First-principles data

Q: What does DFT (PBEsol) give for Ti$_{4}$InGeN$_{2}$ in P$\bar{6}$m2?
A: The bulk elastic modulus is 166 GPa.

Task: estimate the DFT (PBEsol) result for intermetallic Nb$_{2}$VMo in Fm$\bar{3}$m.
Answer: bulk elastic modulus 208 GPa

Task: estimate the rVV10 result for SnAt$_{2}$ in C2/m.
Answer: bulk elastic modulus 18 GPa

Q: What does DFT (PBEsol) give for GaAl$_{4}$N$_{2}$P$_{3}$ in I$\bar{4}$m2?
A: The bulk elastic modulus is 114 GPa.

Task: estimate the DFT (PBEsol) result for intermetallic Ru$_{3}$PtZn in C2/c.
Answer: bulk elastic modulus 279 GPa

Q: What does PET-OMat-S (machine-learned potential) give for MgCdHf2Bi2 in Cmcm?
A: The bulk elastic modulus is 62 GPa.

Task: estimate the DFT (PBEsol) result for Ba$_{2}$TeH$_{2}$ in I4/mmm.
Answer: bulk elastic modulus 34 GPa

Q: What does GAM give for Al3BAs2P2 in Cm?
A: The bulk elastic modulus is 83 GPa.